DFT results

[HSE06] CuIn2S2Se2 in No. 5, neutral antisite Se on the Cu sublattice, 35-atom cell, from the pure elements (remark: doubtful: it includes the strain energy of another functional's geometry): formation enthalpy = 0.71 eV
[PET-OMat-S (machine-learned potential)] In6AlSb7 in No. 44, neutral In vacancy (site 2 of 3), 28-atom cell, from the pure elements: formation enthalpy = 2.22 eV
[HSE06] Zn2In3AlO8 in No. 166, neutral O vacancy (next to 3 In and 1 Zn), 28-atom cell, from the pure elements: formation enthalpy = 4.15 eV
[HSE06] SrGa2O4 in Ama2, neutral O vacancy (site 1 of 3), 42-atom cell, from the pure elements: formation enthalpy = 4.09 eV
[HSE06] Cu3In7 in No. 229, neutral antisite In on the Cu sublattice, 40-atom cell, Cu-rich (remark: doubtful: it includes the strain energy of another functional's geometry): formation enthalpy = 1.19 eV
[BEEF-vdW] Y2Cu2GeSn in No. 156, neutral Sn vacancy, 24-atom cell, from the pure elements (remark: doubtful: it includes the strain energy of another functional's geometry): formation enthalpy = 2.51 eV
[r²SCAN] LaRu2GeN in No. 63, neutral La vacancy, 30-atom cell, from the pure elements: formation enthalpy = 4.62 eV
[MACE-MPA-0 (machine-learned potential)] Zr3TiAs4 in No. 156, neutral Zr vacancy (site 2 of 3), 32-atom cell, from the pure elements: formation enthalpy = 2.64 eV